Compound; Space group; Functional; Result
RbSbBrF3; P-1; r2SCAN meta-GGA; "hole mass (at 16° from b) 2.2 m_e; hole mass (at 4° from a) 9.8 m_e"
Li3Pu2TiS6; No. 12; r2SCAN meta-GGA; "hole mass (along b) 2.7 m_e; hole mass (at 3° from a) 3.7 m_e; hole mass (at 3° from the normal to the ab plane) 30 m_e"
Sr2ZnBiAs; No. 11; r2SCAN+rVV10; "hole mass (along b) 0.054 m_e; hole mass (at 7° from the normal to the ab plane) 0.62 m_e; hole mass (at 7° from a) 0.78 m_e"
C2H11N2O4P; No. 14; r2SCAN+rVV10; hole mass (at 2° from [10−1]) 40 m_e
CsRb2AgF4; No. 63; r2SCAN meta-GGA; hole mass (along a) 1.6 m_e
NaAg2PO4; No. 121; r2SCAN meta-GGA; "hole mass (in the ab plane) 0.78 m_e; hole mass (along c) 2.5 m_e"
C15H10BrFO3S; No. 2; r2SCAN+rVV10; hole mass (along a) 1.6 m_e
PbIn2SnCl6; R3; r2SCAN+rVV10; "hole mass (in the ab plane) 3.0 m_e; hole mass (along c) 14 m_e"
C12H7NO3; No. 2; r2SCAN+rVV10; "hole mass (at 16° from the normal to the ac plane) 4.2 m_e; hole mass (at 18° from a) 12 m_e; hole mass (at 12° from c) 23 m_e"
CsLi2ICl2; P21/m; r2SCAN+rVV10; "hole mass (along [10−1]) 1.9 m_e; hole mass (at 6° from [101]) 4.4 m_e; hole mass (along b) 8.0 m_e"
Li4ThSe4; No. 12; r2SCAN meta-GGA; "hole mass (at 10° from [10−1]) 0.72 m_e; hole mass (along b) 1.6 m_e; hole mass (at 10° from [101]) 2.8 m_e"
RuSe2; No. 11; r2SCAN+rVV10; "hole mass (at 14° from c) 0.32 m_e; hole mass (at 14° from the normal to the bc plane) 1.4 m_e; hole mass (along b) 1.8 m_e"
CoInGaO4; No. 74; r2SCAN+U; "hole mass (along a) 0.87 m_e; hole mass (along b) 7.2 m_e"
SrB4Se7; No. 31; r2SCAN meta-GGA; "hole mass (along b) 1.0 m_e; hole mass (along c) 1.4 m_e; hole mass (along a) 7.7 m_e"
SrGa2Te4; No. 87; r2SCAN+rVV10; "hole mass (in the ab plane) 1.2 m_e; hole mass (along c) 0.18 m_e"
SrCuN; Pnma; r2SCAN meta-GGA; "hole mass (along b) 1.8 m_e; hole mass (along a) 2.5 m_e; hole mass (along c) 5.9 m_e"
Gd[B(OH)4](SO4)·2H2O; No. 11; r2SCAN+rVV10; "hole mass (at 3° from c) 7.3 m_e; hole mass (along b) 16 m_e"
Fr2KGdF6; P-1; r2SCAN meta-GGA; "hole mass (at 13° from [11−1]) 19 m_e; hole mass (at 19° from [1−10]) 19 m_e; hole mass (at 16° from c) 19 m_e"
Rb3HSe2O8; No. 12; r2SCAN meta-GGA; "hole mass (along a) 5.5 m_e; hole mass (along b) 6.2 m_e; hole mass (normal to the ab plane) 35 m_e"
KCa2BiCl8; No. 10; r2SCAN+rVV10; "hole mass (at 19° from [101]) 1.3 m_e; hole mass (at 22° from [10−1]) 2.9 m_e; hole mass (along b) 5.7 m_e"
PdTeO3; C2/m; r2SCAN+rVV10; "hole mass (at 14° from the normal to the bc plane) 1.2 m_e; hole mass (along b) 2.3 m_e; hole mass (at 14° from c) 3.6 m_e"
CsBr2; No. 139; r2SCAN+rVV10; "hole mass (in the ab plane) 8.2 m_e; hole mass (along c) 0.37 m_e"
InSnVF6; No. 1; r2SCAN+U+rVV10; "hole mass (at 14° from [01−1]) 2.3 m_e; hole mass (at 20° from [011]) 6.1 m_e; hole mass (at 21° from a) 11 m_e"
ZnInGaS4; I-4; r2SCAN meta-GGA; "hole mass (in the ab plane) 1.3 m_e; hole mass (along c) 1.1 m_e"
Li3CoCr3O8; No. 166; r2SCAN+U; "hole mass (in the ab plane) 3.4 m_e; hole mass (along c) 5.3 m_e"
Ba2AcPaAs4; No. 10; r2SCAN+rVV10; "hole mass (at 14° from [101]) 0.29 m_e; hole mass (along b) 0.52 m_e; hole mass (at 12° from [10−1]) 0.67 m_e"
Fe3OF5; No. 1; r2SCAN+U; hole mass (at 12° from [110]) 41 m_e
HgHfSe2; No. 166; r2SCAN+rVV10; "hole mass (in the ab plane) 0.36 m_e; hole mass (along c) 0.27 m_e"
C12H10N2O5Pb; No. 9; r2SCAN+rVV10; "hole mass (at 2° from [10−1]) 5.9 m_e; hole mass (at 25° from [101]) 13 m_e; hole mass (along b) 15 m_e"
C9H6S2; No. 2; r2SCAN+rVV10; "hole mass (at 16° from [01−1]) 1.7 m_e; hole mass (at 16° from [110]) 5.0 m_e; hole mass (at 21° from the normal to the bc plane) 10 m_e"
TlTaH2Cl8; No. 2; r2SCAN+rVV10; "hole mass (at 3° from [10−1]) 0.44 m_e; hole mass (at 14° from b) 6.3 m_e; hole mass (at 16° from [1−11]) 11 m_e"
PuF3; No. 194; r2SCAN meta-GGA; hole mass (along c) 39 m_e